With PBEsol, we obtain for ordered B-for-Ge substitution (1 per 16 Ge sites) in germanium (Ge) (#227) (neutral Ge15B supercell, space group F-43m, uniaxial tension along [111], all other stress components relaxed) a true tensile stress at 1% strain of 1.34 GPa, a true tensile stress at 2.5% strain of 3.25 GPa, a true tensile stress at 5% strain of 6.20 GPa, a true tensile stress at 7.5% strain of 8.91 GPa, a true tensile stress at 10% strain of 11.2 GPa and a true tensile stress at 12.5% strain of 12.8 GPa.

Calculations on TiN (Fm-3m) (in tension along [111], other stresses relaxed) with RPBE (remark: past the first instability in r2SCAN) yield a true tensile stress at 17.5% strain of 60.6 GPa, a true tensile stress at 20% strain of 67.2 GPa, a true tensile stress at 22.5% strain of 73.1 GPa, a true tensile stress at 25% strain of 78.4 GPa, a true tensile stress at 27.5% strain of 83.1 GPa and a true tensile stress at 30% strain of 87.1 GPa.

With RPBE, we obtain for cubic indium(III) phosphide (InP) (#216) (stretched along [100] with all other stress components relaxed to a constant 8 GPa hydrostatic pressure, stress and strain in excess of their hydrostatic values) a true tensile stress at 15% strain of 10.8 GPa and a true tensile stress at 17.5% strain of 13.0 GPa.

With PBEsol, we obtain for hexagonal tantalum mononitride (TaN) (#187) (WC prototype, [0001] tensile loading, all other stresses zero) a true tensile stress at 15% strain of 85.3 GPa.

Calculations on Ti (P63/mmc) (in tension along [10-10], other stresses relaxed) with PBEsol (remark: in r2SCAN the structure is unstable, or nearly so, even before it's strained; sensitive to the electronic smearing) yield a true tensile stress at 15% strain of 10.6 GPa, a true tensile stress at 17.5% strain of 11.4 GPa, a true tensile stress at 20% strain of 11.9 GPa, a true tensile stress at 22.5% strain of 11.7 GPa and a true tensile stress at 25% strain of 11.4 GPa.

Calculations on hexagonal gallium(III) nitride (GaN) (#186) (wurtzite-type, uniaxial tensile stress ∥ [0001] added to a fixed isotropic tension of 2 GPa, cell otherwise relaxed, stress and strain taken from the prestressed state) with PBEsol yield a true tensile stress at 1% strain of 3.34 GPa, a true tensile stress at 2.5% strain of 8.33 GPa, a true tensile stress at 5% strain of 16.2 GPa, a true tensile stress at 7.5% strain of 23.0 GPa, a true tensile stress at 10% strain of 28.2 GPa and a true tensile stress at 12.5% strain of 30.9 GPa.

Calculations on tetragonal molybdenum disilicide (MoSi2) (#139) (C11b structure, uniaxial tension along [101], all other stress components relaxed) with PBEsol (remark: past the first instability in r2SCAN) yield a true tensile stress at 12.5% strain of 35.1 GPa, a true tensile stress at 15% strain of 36.4 GPa, a true tensile stress at 17.5% strain of 36.1 GPa and a true tensile stress at 20% strain of 33.8 GPa.

Calculations on Al (Fm-3m) (under a constant hydrostatic pressure of 8 GPa, in tension along [100], other stresses relaxed, stress and strain counted from the hydrostatic state) with r2SCAN yield a true tensile stress at 15% strain of 15.9 GPa.

With PBEsol, we obtain for ordered B-for-Ga substitution (1 per 8 Ga sites) in gallium(III) arsenide (GaAs) (#216) (neutral Ga7BAs8 supercell, space group F-43m, uniaxial tension along [111], all other stress components relaxed) a true tensile stress at 1% strain of 1.38 GPa, a true tensile stress at 2.5% strain of 3.35 GPa, a true tensile stress at 5% strain of 6.39 GPa, a true tensile stress at 7.5% strain of 8.94 GPa, a true tensile stress at 8.8% strain of 9.88 GPa and a true tensile stress at 10% strain of 10.5 GPa.

With RPBE, we obtain for Ga2O3 (C2/m) (β-gallia-type structure, axes b < c < a, β = 104°, in tension along [10-1], other stresses relaxed) a true tensile stress at 1% strain of 1.71 GPa, a true tensile stress at 2.5% strain of 4.06 GPa, a true tensile stress at 5% strain of 7.45 GPa, a true tensile stress at 6.2% strain of 8.75 GPa, a true tensile stress at 7.5% strain of 9.28 GPa and a true tensile stress at 8.1% strain of 9.13 GPa.

Calculations on cubic cadmium telluride (CdTe) (#216) (under uniaxial tension along [111], all other stress components relaxed) with r2SCAN yield a true tensile stress at 1% strain of 0.52 GPa, a true tensile stress at 2.5% strain of 1.31 GPa, a true tensile stress at 5% strain of 2.62 GPa, a true tensile stress at 7.5% strain of 3.89 GPa, a true tensile stress at 10% strain of 5.07 GPa and a true tensile stress at 12.5% strain of 6.03 GPa.

With r2SCAN, we obtain for cubic copper (Cu) (#225) (stretched along [100] with all other stress components relaxed to a constant 8 GPa hydrostatic pressure, stress and strain in excess of their hydrostatic values) (remark: past the first instability in r2SCAN) a true tensile stress at 40% strain of 35.9 GPa, a true tensile stress at 42.5% strain of 35.8 GPa, a true tensile stress at 45% strain of 35.4 GPa and a true tensile stress at 47.5% strain of 34.9 GPa.